DFT results

| Compound | Space group | Method | Remark | Result |
|---|---|---|---|---|
| rhombohedral ScZn3GaSe6 | R3m, #160 | r²SCAN+D3(BJ) | - | lowest optical phonon at the zone centre (negative if imaginary) 27.70 cm⁻¹ |
| InGa3O6 | Cm | SOGGA | - | volume 11.4 Å³/atom |
| cubic LiHfPtAl | F-43m, #216 | GGA-PBEsol | without LO-TO splitting | highest zone-center phonon 414 cm-1 |
| rhombohedral CaBi2ZrO6 | R-3, #148 | SCAN+rVV10 | - | calculated band gap 2.76 eV |